crystal	symmetry	system	method	remark	one-shot GW electron affinity at the most stable facet [eV]	G0W0 ionization potential of the most stable surface [eV]
AlY3O6(112) slab	P21/c, No. 14	-	G₀W₀@r2SCAN, with the vacuum from r2SCAN	-	0.54	7.86
Y2MgGeO6	Pmc21	(110) surface	G₀W₀@r2SCAN, with the vacuum from r2SCAN	-	2.52	7.66
Nd2La4O9(20-1) slab	C2/m, No. 12	-	G₀W₀@r2SCAN, with the vacuum from r2SCAN	4f levels left out	1.17	6.77